## Na2SnCl4 (No. 65)
PET-OMat-S (machine-learned potential) results
shear modulus (VRH average): 7.98 GPa
E_Hill: 20.28 GPa
νH: 0.271
longitudinal wave speed cL in a polycrystal: 3.142 km s⁻¹
transverse acoustic velocity vT in polycrystalline form: 1.761 km s⁻¹
Debye temperature from elastic constants: 191.6 K

## In2Ga3P4Sb (No. 8), +2.4% uniaxial deformation along [010]
GGA-PBEsol results
me*: 0.06 mₑ

## Ba2SeH2 (No. 139), +1.6% uniaxial deformation along [100]
PET-MAD-S 1.6 (machine-learned potential) results
cell volume per atom: 24.4 Å3/atom

## Bi4SSeTe4 (R3m)
HSE results
computed band gap: 0.49 eV